{"formula": "Ga6Al2N5As3", "sg": "P1", "case": "neutral nitrogen vacancy (site 1 of 5), 32-atom supercell, elemental reference states", "xc": "r2SCAN+SOC", "remark": "doubtful: it includes the strain energy of another functional's geometry", "defect formation energy [eV]": 2.31}
{"formula": "Ga3AlAs2Sb2", "sg": "C2", "case": "Pb substituting for Ga (site 2 of 2), 1 in 12", "xc": "DFT-HSE06", "remark": "doubtful: it includes the strain energy of another functional's geometry", "substitution energy [eV]": 1.69}
{"formula": "Zr2NbSi2", "sg": "P4/mbm", "xc": "DFT (LDA)", "volume [Å³ per atom]": 16.9}
{"formula": "U4PdPt3Au16", "sg": "P-43m", "xc": "SevenNet-0 (machine-learned potential)", "highest zone-centre vibration of the computed cell [cm⁻¹]": 228.2}
{"formula": "La3RhAu", "case": "(110) thin film, thickness: approx. 12 Å, indexing: ordered cell, substitution: Lu for outermost La", "xc": "DFT-r2SCAN", "work function [eV]": 3.12}
{"formula": "vanadium sesquisulfide (V2S3)", "sg": "R-3c", "case": "(10-11)-oriented surface, 9.3 Å thick film", "xc": "DFT-r2SCAN", "calculated band gap [eV]": 0.00}
{"formula": "TiNi4Al5(110)", "sg": "P4/mmm", "case": "8.1 Å thick film", "xc": "DFT-r2SCAN", "surface energy [J/m²]": 1.79}
{"formula": "RbBS2(10-11)", "sg": "R-3c", "case": "11.2 Å thick film", "xc": "HISS+SOC", "calculated smallest direct gap [eV]": 4.003}